According to r2SCANh, tetragonal Al₈Ga₇Ag₁₆AsS₃₂ in I4̄ has a heat of formation of -0.76 eV per atom.